{"compound": "Co", "space_group": "Fm-3m, #225", "system": "free-standing (110) slab, 1.1 nm thick,, 9 atomic layers, 300 K, current along [1-10], by projection on atomic spheres", "method": "PBEsol", "remark": "a lower magnetic state may have been missed", "layer-resolved ballistic conductance fraction (layer 1 from the top) [%]": 11.3, "layer-resolved ballistic conductance fraction (layer 2 from the top) [%]": 10.1, "layer-resolved ballistic conductance fraction (layer 3 from the top) [%]": 12.1, "layer-resolved ballistic conductance fraction (layer 4 from the top) [%]": 10.7, "layer-resolved ballistic conductance fraction (layer 5 from the top) [%]": 11.7}